Q: What does r²SCAN give for Li2CaMg10 in Fmmm?
A: The N_3d(EF) of Ca in states/(eV·Ca atom) is 1.34.

Q: What does r²SCAN give for Co5Ga4Ge in P4/mmm?
A: The N_3d(EF) of Co in states/(eV·Co atom) is 0.47, the N_4s(EF) of Ga in states/(eV·Ga atom) is 0.020, the N_4p(EF) of Ga in states/(eV·Ga atom) is 0.11, the N_4s(EF) of Ge in states/(eV·Ge atom) is 0.093 and the N_4p(EF) of Ge in states/(eV·Ge atom) is 0.17.

Q: What does r²SCAN give for tetragonal CuMg2Sc3 in #123?
A: The N_3d(EF) of Sc in states/(eV·Sc atom) is 0.89 and the N_3d(EF) of Cu in states/(eV·Cu atom) is 0.15.

Q: What does r²SCAN give for orthorhombic Zn8Pt2Ir in #71?
A: The N_5d(EF) of Ir in states/(eV·Ir atom) is 0.52, the N_5d(EF) of Pt in states/(eV·Pt atom) is 0.19 and the N_3d(EF) of Zn in states/(eV·Zn atom) is 0.008.

Task: estimate the r²SCAN result for cubic FeMoSb in #216.
Answer: N_4d(EF) of Mo in states/(eV·Mo atom) 1.16, N_3d(EF) of Fe in states/(eV·Fe atom) 0.97, N_5s(EF) of Sb in states/(eV·Sb atom) 0.013 and N_5p(EF) of Sb in states/(eV·Sb atom) 0.12

Task: estimate the r²SCAN result for cubic ordered Hf0.75Zr0.25C in #221.
Answer: N_5d(EF) of Hf in states/(eV·Hf atom) 0.072, N_4d(EF) of Zr in states/(eV·Zr atom) 0.080 and N_2p(EF) of C in states/(eV·C atom) 0.15

Q: What does r²SCAN give for tetragonal PdIr2Zr in #123?
A: The N_4d(EF) of Zr in states/(eV·Zr atom) is 0.20, the N_5d(EF) of Ir in states/(eV·Ir atom) is 0.80 and the N_4d(EF) of Pd in states/(eV·Pd atom) is 0.35.

Q: What does r²SCAN give for tetragonal GaIn4Au3Sr2 in #115?
A: The N_4d(EF) of Sr in states/(eV·Sr atom) is 0.47, the N_5d(EF) of Au in states/(eV·Au atom) is 0.087, the N_5s(EF) of In in states/(eV·In atom) is 0.051, the N_5p(EF) of In in states/(eV·In atom) is 0.49, the N_4s(EF) of Ga in states/(eV·Ga atom) is 0.067 and the N_4p(EF) of Ga in states/(eV·Ga atom) is 0.33.

Task: estimate the r²SCAN result for Heusler InAg2Tb.
Answer: N_5d(EF) of Tb in states/(eV·Tb atom) 0.71, N_4d(EF) of Ag in states/(eV·Ag atom) 0.045, N_5s(EF) of In in states/(eV·In atom) 0.018 and N_5p(EF) of In in states/(eV·In atom) 0.33

Task: estimate the r²SCAN result for tetragonal InAu4Ti3 in #123.
Answer: N_3d(EF) of Ti in states/(eV·Ti atom) 1.19, N_5d(EF) of Au in states/(eV·Au atom) 0.12, N_5s(EF) of In in states/(eV·In atom) 0.036 and N_5p(EF) of In in states/(eV·In atom) 0.31

Task: estimate the r2SCAN+rVV10 result for monoclinic BiGaSr2P in #11.
Answer: N_4d(EF) of Sr in states/(eV·Sr atom) 0.35, N_4s(EF) of Ga in states/(eV·Ga atom) 0.12, N_4p(EF) of Ga in states/(eV·Ga atom) 0.49, N_6s(EF) of Bi in states/(eV·Bi atom) 0.034, N_6p(EF) of Bi in states/(eV·Bi atom) 0.35 and N_3p(EF) of P in states/(eV·P atom) 0.22

Q: What does r²SCAN give for TiTaN in P3m1?
A: The N_3d(EF) of Ti in states/(eV·Ti atom) is 0.41, the N_5d(EF) of Ta in states/(eV·Ta atom) is 0.30 and the N_2p(EF) of N in states/(eV·N atom) is 0.034.

Task: estimate the r²SCAN result for fluorite-type NbH2 in #225.
Answer: N_4d(EF) of Nb in states/(eV·Nb atom) 0.90 and N_1s(EF) of H in states/(eV·H atom) 0.006

Q: What does r²SCAN give for rhombohedral GaAu4Mg2Ca in #166?
A: The N_3d(EF) of Ca in states/(eV·Ca atom) is 0.45, the N_5d(EF) of Au in states/(eV·Au atom) is 0.062, the N_4s(EF) of Ga in states/(eV·Ga atom) is 0.094 and the N_4p(EF) of Ga in states/(eV·Ga atom) is 0.52.

Q: What does r²SCAN give for hexagonal CrZrAs in #189?
A: The N_4d(EF) of Zr in states/(eV·Zr atom) is 0.61, the N_3d(EF) of Cr in states/(eV·Cr atom) is 1.12, the N_4s(EF) of As in states/(eV·As atom) is 0.018 and the N_4p(EF) of As in states/(eV·As atom) is 0.16.

Task: estimate the r²SCAN result for monoclinic Ag4Ca3Ba2 in #14.
Answer: N_5d(EF) of Ba in states/(eV·Ba atom) 0.85, N_3d(EF) of Ca in states/(eV·Ca atom) 0.40 and N_4d(EF) of Ag in states/(eV·Ag atom) 0.024

Task: estimate the r²SCAN result for tetragonal Ga4Pd8La in #139.
Answer: N_5d(EF) of La in states/(eV·La atom) 0.62, N_4f(EF) of La in states/(eV·La atom) 0.064, N_4d(EF) of Pd in states/(eV·Pd atom) 0.28, N_4s(EF) of Ga in states/(eV·Ga atom) 0.047 and N_4p(EF) of Ga in states/(eV·Ga atom) 0.47

Task: estimate the r2SCAN+rVV10 result for monoclinic ZrNp2Rb3Se6 in #12.
Answer: N_6d(EF) of Np in states/(eV·Np atom) 0.23, N_5f(EF) of Np in states/(eV·Np atom) 0.22, N_4d(EF) of Zr in states/(eV·Zr atom) 1.62 and N_4p(EF) of Se in states/(eV·Se atom) 0.049

Task: estimate the r²SCAN result for monoclinic SnPt2CaSb in #11.
Answer: N_3d(EF) of Ca in states/(eV·Ca atom) 0.29, N_5d(EF) of Pt in states/(eV·Pt atom) 0.27, N_5s(EF) of Sn in states/(eV·Sn atom) 0.051, N_5p(EF) of Sn in states/(eV·Sn atom) 0.31, N_5s(EF) of Sb in states/(eV·Sb atom) 0.045 and N_5p(EF) of Sb in states/(eV·Sb atom) 0.46

Task: estimate the r²SCAN result for orthorhombic Bi3In13 in #38.
Answer: N_5s(EF) of In in states/(eV·In atom) 0.11, N_5p(EF) of In in states/(eV·In atom) 0.24, N_6s(EF) of Bi in states/(eV·Bi atom) 0.037 and N_6p(EF) of Bi in states/(eV·Bi atom) 0.46

Task: estimate the r2SCAN+rVV10 result for tetragonal Au3PdBa2Sb4 in #115.
Answer: N_5d(EF) of Ba in states/(eV·Ba atom) 0.31, N_4d(EF) of Pd in states/(eV·Pd atom) 0.40, N_5d(EF) of Au in states/(eV·Au atom) 0.13, N_5s(EF) of Sb in states/(eV·Sb atom) 0.040 and N_5p(EF) of Sb in states/(eV·Sb atom) 0.52

Q: What does r²SCAN give for monoclinic Pd2Ni2Ti3As4 in #6?
A: The N_3d(EF) of Ti in states/(eV·Ti atom) is 0.40, the N_3d(EF) of Ni in states/(eV·Ni atom) is 0.18, the N_4d(EF) of Pd in states/(eV·Pd atom) is 0.071, the N_4s(EF) of As in states/(eV·As atom) is 0.004 and the N_4p(EF) of As in states/(eV·As atom) is 0.070.

Task: estimate the r²SCAN result for tetragonal Pd2CaSr2 in #127.
Answer: N_4d(EF) of Sr in states/(eV·Sr atom) 0.27, N_3d(EF) of Ca in states/(eV·Ca atom) 0.20 and N_4d(EF) of Pd in states/(eV·Pd atom) 0.054

Q: What does r²SCAN give for orthorhombic Al2Au3Ca in #62?
A: The N_3d(EF) of Ca in states/(eV·Ca atom) is 0.42, the N_5d(EF) of Au in states/(eV·Au atom) is 0.072 and the N_3p(EF) of Al in states/(eV·Al atom) is 0.41.

Q: What does r²SCAN give for tetragonal Pt9CoMg2 in #123?
A: The N_3d(EF) of Co in states/(eV·Co atom) is 0.60 and the N_5d(EF) of Pt in states/(eV·Pt atom) is 0.83.

Task: estimate the r²SCAN result for orthorhombic CoCaN3 in #51.
Answer: N_3d(EF) of Ca in states/(eV·Ca atom) 0.13, N_3d(EF) of Co in states/(eV·Co atom) 0.53 and N_2p(EF) of N in states/(eV·N atom) 0.20

Task: estimate the r²SCAN result for MgNiP in P-62m.
Answer: N_3d(EF) of Ni in states/(eV·Ni atom) 0.83 and N_3p(EF) of P in states/(eV·P atom) 0.42

Q: What does r²SCAN give for orthorhombic MnCuS2 in #51?
A: The N_3d(EF) of Cu in states/(eV·Cu atom) is 0.20, the N_3d(EF) of Mn in states/(eV·Mn atom) is 0.23 and the N_3p(EF) of S in states/(eV·S atom) is 0.30.

Q: What does r2SCAN+U give for monoclinic Am3U2O10 in #12?
A: The N_6d(EF) of U in states/(eV·U atom) is 0.019, the N_5f(EF) of U in states/(eV·U atom) is 0.48, the N_6d(EF) of Am in states/(eV·Am atom) is 0.014, the N_5f(EF) of Am in states/(eV·Am atom) is 1.46 and the N_2p(EF) of O in states/(eV·O atom) is 0.11.

Q: What does r²SCAN give for orthorhombic PtPd4Cr in #47?
A: The N_3d(EF) of Cr in states/(eV·Cr atom) is 1.46, the N_4d(EF) of Pd in states/(eV·Pd atom) is 1.19 and the N_5d(EF) of Pt in states/(eV·Pt atom) is 1.99.

Task: estimate the r²SCAN result for tetragonal NiFe5Si2 in #115.
Answer: N_3d(EF) of Fe in states/(eV·Fe atom) 0.70, N_3d(EF) of Ni in states/(eV·Ni atom) 0.41 and N_3p(EF) of Si in states/(eV·Si atom) 0.20

Task: estimate the r²SCAN result for monoclinic PtNb6Ta3 in #11.
Answer: N_5d(EF) of Ta in states/(eV·Ta atom) 0.75, N_4d(EF) of Nb in states/(eV·Nb atom) 0.80 and N_5d(EF) of Pt in states/(eV·Pt atom) 0.29